First-principles data

With HSE, we obtain for oxygen interstitial close to the amorphous Al₂O₃/amorphous InGaZnO₄ interface (3.9 Å into the amorphous InGaZnO4 from interface 1, bonded to 1 Ga + 2 O at charge +2, bonded to 1 Ga + 2 In at charge -2) (remark: one site in one model; the glass itself may hold the carrier; this method missed its lab check) a transition level above valence band of amorphous InGaZnO4 (0/-2) of 1.75 eV, a transition level below conduction band of amorphous InGaZnO4 (0/-2) of 0.87 eV, a transition level above valence band of amorphous Al2O3 (0/-2) of 1.33 eV and a transition level below conduction band of amorphous Al2O3 (0/-2) of 4.11 eV.
With r2SCAN + a Boltzmann size-effect model, we obtain for LiPtGa₂ (Fm3̄m, No. 225) (J ⟂ [110] within the (001) surface plane, single crystal, Fuchs-Sondheimer-type diffuse surfaces with p = 0) (remark: not checked against measurements; its bulk resistivity comes from a calculation that missed its lab check) a square-wire resistivity at 295 K (5 nm wide) of 33.9 μΩ cm, a square-wire resistivity at 295 K (10 nm wide) of 21.7 μΩ cm and a square-wire resistivity at 295 K (20 nm wide) of 15.8 μΩ cm.
Calculations on the reaction PO* → O* + P* on Ru/Si-terminated CsCl-type RuSi(110) with rev-vdW-DF2 yield a O-P distance in the transition state (breaking bond) of 2.22 Å, a magnitude of the transition state's imaginary frequency (rigid slab) of 263 cm-1, a net Bader charge on the adsorbate in the transition state of -1.19 e and a zero-point correction to the forward barrier of -0.04 eV.
With rev-vdW-DF2 with HSE06 band edges, we obtain for Ti replacing Hf (Ti(Hf)) in ordered Hf₀.₅Zr₀.₅O₂ (P1̄, No. 2) (ordered alloy, chemical potentials referenced to the elemental phases) (remark: not checked against measurements) a formation energy with Fermi level in mid gap of 1.69 eV and a most stable charge with Fermi level in mid gap of 0.00 e.
With HSE06 ΔSCF, we obtain for an O atom (bonded to 2 Si at 1.61 to 1.62 Å with an angle of 139°; 5.7 Å into the amorphous SiO2 from the interface) in a stack of SiO2 on Si(001) (remark: atoms' shifts narrowly missed their lab check; one small model of the interface) a core-level O 1s binding-energy shift (relative to the mean line inside the amorphous SiO2) of -0.03 eV.
With scalar-relativistic r2SCAN, we obtain for a neutral C atom interacting with a neutral Tc atom in vacuum (most stable electronic state found within the spin-unrestricted approach) an expectation value of S² (0.45 Å apart) of 0.75, an expectation value of S² (0.5 Å apart) of 0.75, an expectation value of S² (0.6 Å apart) of 0.75, an expectation value of S² (0.7 Å apart) of 0.75, an expectation value of S² (0.8 Å apart) of 0.75 and an expectation value of S² (0.9 Å apart) of 0.77.
With r2SCAN+rVV10, we obtain for the reaction O-H* + (O)2AlCl* → (O)3Al* + HCl (later ligand exchange; following O-H* + AlCl3 → O-AlCl2* + HCl and then O-H* + O-AlCl2* → (O)2AlCl* + HCl; the grafted Al is bonded to two O and one OH of the surface) on amorphous SiO2 with 4.1 OH per nm² (1.45 nm² cell) (remark: not checked against measurements; one patch of a glass that a learned potential made) a reaction energy (to the separated products) of 1.50 eV, a reaction energy (to the separated products, at the best site found) of 1.41 eV, a reaction energy (to the adsorbed products, before desorption) of 1.04 eV and a desorption energy of the gaseous product of 0.46 eV.
With HISS, we obtain for an O vacancy near the interface of SiO2 on the polar faces of GaN (3.6 Å into the amorphous SiO2 from interface 1, the Ga face, (0001), of GaN against SiO2, at a site bonded to 2 Si) (remark: one site in one model; a nearby site is lower; a lower state of another sort isn't counted; not converged with the cell's size; the same calculation in HSE06 missed its lab check) an effective correlation energy U (charge +1) of -0.10 eV.
Calculations on antipolar Pbca-Hf₀.₅Zr₀.₅O₂ with 6.25% of the host cations replaced by aluminum and 1.56% of the oxygen sites left vacant to compensate (coherent with the (001) plane of the polar phase at +2% biaxial strain, in its own most stable orientation, one SQS supercell (Hf₁₅Zr₁₅Al₂O₆₃)) with DFT-LDA (remark: not checked against measurements) yield a shortest edge of the pseudocubic cell of 4.874 Å, a middle edge of the pseudocubic cell of 5.077 Å and a longest edge of the pseudocubic cell of 5.282 Å.
Calculations on Mo replacing Ta (Mo(Ta)) in B-ditantalum pentoxide with r²SCAN yield a Bader charge of the Mo atom (defect charge +1) of 2.90 e, a Bader charge of the Mo atom (defect charge 0) of 2.66 e, a Bader charge of the Mo atom (defect charge -1) of 2.41 e, a Bader charge of the Mo atom (defect charge -2) of 2.13 e and a Bader charge of the Mo atom (defect charge -3) of 2.01 e.
With ωB97X-D3(BJ), we obtain for gaseous PtOF2 (name: difluorooxoplatinum) a zero-point energy of 0.168 eV.
With harmonic transition-state theory on r2SCAN+rVV10//rev-vdW-DF2, we obtain for the reaction cyclo[CH2CH2CH2CHCH2CH2CHCH]* → cod* + H* on Al/Ir-terminated IrAl(110) (cod: 1,5-cyclooctadiene) (remark: the same calculation in rev-vdW-DF2 missed its lab check on barriers; the barrier may be too low, as DFT didn't follow the whole path) a log10 of the forward rate constant in s⁻¹ (200 °C) of 8.5, a log10 of the forward rate constant in s⁻¹ (300 °C) of 9.3, a log10 of the forward rate constant in s⁻¹ (400 °C) of 9.9 and a log10 of the backward rate constant in s⁻¹ (300 °C, per site at unit coverages) of 1.3.
Calculations on Rh(C2H4)2Cp adsorbed on Rh(211) precovered with 15.7 H per nm² (in-plane cell area 1.78 nm²) with optB88-vdW//rev-vdW-DF2 (remark: the same calculation in rev-vdW-DF2 missed its lab check on clean surfaces) yield a formation energy (against Rh(C2H4)2Cp(g)) of -0.94 eV.
With PBEsol ΔSCF on r2SCAN+rVV10 geometries, we obtain for an I atom (bonded to 3 Cu of the surface) of reacted HI (split into I (on Cu) and H (on Cu)) on adsorbate-free Cu (111) facet (surface concentration Γ = 1.14 nm⁻²) (remark: its lab check passed, but had no case like this; other products may be lower) a core-level I 3d5/2 binding energy (from the Fermi level, calibrated to one measured line) of 619.45 eV.
With rev-vdW-DF2, we obtain for CH2C(C)N adsorbed on Si-terminated hexagonal MoSi2(10-11) a shortest bond from adsorbate C to surface Si of 1.88 Å, a shortest bond from adsorbate C to surface Mo of 2.30 Å, a shortest bond from adsorbate N to surface Si of 1.81 Å, a shortest bond from adsorbate N to surface Mo of 2.17 Å, a longest C-C bond length within the adsorbate of 1.50 Å and a C-H bond length within the adsorbate of 1.10 Å.
With transition-state theory on ωB97M-V//r2SCAN+rVV10, we obtain for the reaction O-H* + TiCl4 → O-TiCl3* + HCl on amorphous Al2O3 with 7.2 OH per nm² (1.11 nm² cell, gas at 10 Pa) (remark: r2SCAN+rVV10 missed its lab check on sticking probabilities; one patch of a glass that a learned potential made; other bonds change too; the slab has a lower form; with estimated vibrations) a Arrhenius activation energy of the reaction from the adsorbed state (250 °C) of 0.57 eV, a log10 of the rate constant of the reaction from the adsorbed state in s⁻¹ (250 °C) of 6.6, a log10 of the reverse rate constant in s⁻¹ (250 °C) of 9.2 and a log10 of the reaction probability per collision (250 °C) of 0.0.
Calculations on Mo–CH₂CCH₂ bond cleavage in adsorbed Mo(CH₂CCH₂), giving Mo* + CH₂CCH₂*, on Mo(321) with optB88-vdW//rev-vdW-DF2 (remark: this method puts whole depositions too far uphill) yield a reaction energy (each species adsorbed separately) of 0.09 eV.
Calculations on the ionization of [Fe(NO₃)(H₂O)₅]²⁺ in water to H⁺ and the conjugate base [Fe(NO₃)(OH)(H₂O)₄]⁺ (ligand, in any protonation state: nitrate) with ωB97M-V/SMD//B3LYP-D4 with 12 explicit outer waters (remark: this method missed its lab check; the method's mean absolute error on like measurements is 1.6 log units) yield a pKa at 25 °C of 2.2 and a standard Gibbs energy of reaction at 25 °C of 12.4 kJ/mol.
With optB88-vdW//r2SCAN+rVV10, we obtain for bis(ethylcyclopentadienyl)ruthenium adsorbed on amorphous TiO2 with 4.1 OH per nm² (1.46 nm² cell) (remark: not checked against measurements; one patch of a glass that a learned potential made) a molecular adsorption energy (negative if bound) of -1.44 eV.
With DD-r2SCAN, we obtain for a substitutional Co impurity (Co(Ge)) in diamond-cubic germanium (Fd3̄m, No. 227) (ground-state configuration in each charge state) a lowest principal value of the elastic dipole (positive if it expands the crystal) (charge 0) of -4.7 eV, a middle principal value of the elastic dipole (positive if it expands the crystal) (charge 0) of -4.7 eV and a highest principal value of the elastic dipole (positive if it expands the crystal) (charge 0) of 1.7 eV.
Calculations on the gas-phase dissociative electron attachment e⁻ + AlMe2(NHMe) → AlMe2⁻ + NHMe with ωB97M-V//ωB97X-D3(BJ) (remark: not checked against measurements) yield a thermochemical threshold energy at 0 K of 3.49 eV.
Calculations on gaseous MoBr(CO)2 (name: bromodicarbonylmolybdenum) with ωB97X-D3(BJ) (remark: a ground state's spin is unsure) yield a Mo-Br distance of 2.447 Å, a Mo-C distance (center to ligand) of 1.997 Å, a Br-Mo-C angle of 138 degrees and a C-Mo-C angle of 84 degrees.
Calculations on SiMe3F adsorbed on amorphous HfO2 with 6.7 OH per nm² (intact molecule, surface coverage 0.84 nm^-2) with r2SCAN+rVV10 (remark: one small patch, and a learned potential made the glass) yield a deformation energy of the surface of 0.11 eV, a deformation energy of the adsorbate of 0.08 eV, an interaction energy of the deformed adsorbate and surface of -1.08 eV and a nonlocal dispersion term of the adsorption energy of -0.42 eV.
Calculations on gaseous Zr(OH)⁺ (triplet, cation of: hydroxozirconium) with ωB97X-D3(BJ) yield a zero-point energy of 0.347 eV.
With r2SCAN + harmonic transition-state theory, we obtain for an O vacancy near the interface of amorphous Al₂O₃ on the (001) surface of bixbyite In₂O₃ (4.7 Å into the bixbyite In2O3 from interface 1, total charge +2, reaction: H in the O vacancy + H on a nearby anion → the vacancy + H2) (remark: one path at one site in one model; the H2 is bound to the site; only H's modes are counted, with one too many at the saddle; no tunnelling; not checked against measurements) a kinetic isotope effect on the forward rate, hydrogen over deuterium (at 125 °C) of 1.7 and a kinetic isotope effect on the forward rate, hydrogen over deuterium (at 400 °C) of 1.3.
With HSE06 on r2SCAN geometries, we obtain for an In atom (neighbours O at 2.05, 2.10, 2.13, 2.15 and 2.25 Å; nearest metal Ga at 3.04 Å; 4.07 Å from the defect) at an O vacancy (charge +1; the missing O was bonded to 1 In, 1 Ga and 1 Zn; nearest metals In at 1.9 Å, Zn at 2.1 Å, Ga at 2.3 Å, In at 3.0 Å and In at 3.4 Å) in amorphous InGaZnO₄ (remark: not checked against measurements; a learned potential made the glass; it may ionize in a larger cell; this method's Ga and In couplings were 30 to 70% too small in two measured radicals; the isotropic part lacks core polarization; this form is never the stable one in HSE06) an isotropic ¹¹⁵In hyperfine coupling of 76.2 MHz, a principal ¹¹⁵In hyperfine value (smallest in size) of 75.0 MHz, a principal ¹¹⁵In hyperfine value (middle in size) of 75.3 MHz and a principal ¹¹⁵In hyperfine value (largest in size) of 78.4 MHz.
Calculations on the reaction cyclo[C(CH2CH3)CH2CH2CHCH]* → EtCpH* + H* on Ni-terminated δ-Ni2Si(100) (axes b < a < c) (EtCpH: 1-ethylcyclopentadiene) with optB88-vdW//rev-vdW-DF2 (remark: the same calculation in rev-vdW-DF2 missed its lab check) yield an activation barrier from the adsorbed reactant of 0.31 eV.
Calculations on a free-standing (100) film of 4 cation layers cut from body-centred tetragonal (P42/mnm) AlN (indices based on a 5.3 × 5.3 × 3.1 Å unit cell, bare surfaces) with r2SCAN+rVV10 (remark: not checked against measurements) yield a mean cation Bader charge in cation layer 1 (counted from the surface, mean of both faces) of 2.39 e and a mean cation Bader charge in cation layer 2 (counted from the surface, mean of both faces) of 2.42 e.
With HSE, we obtain for interstitial N in zinc-blende ZnSe (F-43m) (remark: a lower state may be missing; this method missed its lab check) a highest stable charge of 1 e and a lowest stable charge of -1 e.
With ωB97M-V/SMD//B3LYP-D4, we obtain for HF-induced splitting of GeH₂(OH)-TeGeH₃ (GeTe model cluster) at its Ge–Te bond under aqueous conditions (associative pathway, 3 additional explicit waters, etchant concentration 1 mol/L) (remark: this method missed its lab check) a gas-phase electronic part of the Gibbs energy barrier at 25 °C of 23.2 kJ/mol, a continuum solvation part of the Gibbs energy barrier at 25 °C of -22.7 kJ/mol, a zero-point part of the Gibbs energy barrier at 25 °C of 10.5 kJ/mol, a thermal enthalpy part of the Gibbs energy barrier at 25 °C of -1.5 kJ/mol and an entropic (-TΔS) part of the Gibbs energy barrier at 25 °C of 54.1 kJ/mol.
Calculations on gaseous [Y(NHMe)3]2 with PBE0-D3(BJ) yield a dipole moment of 0.03 D, a HOMO energy of -5.70 eV, a calculated HOMO-LUMO gap of 5.03 eV, a zero-point energy of 833.1 kJ/mol, a standard entropy at 298 K of 747 J/(mol K) and a harmonic wavenumber of the strongest infrared band of 498 cm-1.
With rev-vdW-DF2//r2SCAN+rVV10, we obtain for the reaction [C6H5S]* + Ru(EtCp)2 → EtCp* + [C6H5S]Ru(EtCp) (Ru(EtCp)2 = bis(ethylcyclopentadienyl)ruthenium) at a full inhibitor layer of benzenethiol (bound by PhSH → C6H5S* + ½ H2; 2.8 per nm²), less one molecule per cell, on TiN (100), bare (A = 1.78 nm² per cell) (remark: not checked against measurements; a lower path may exist; from a constrained structure, not a true saddle; its electronic state is in doubt) an activation barrier (from the adsorbed state) of 3.02 eV.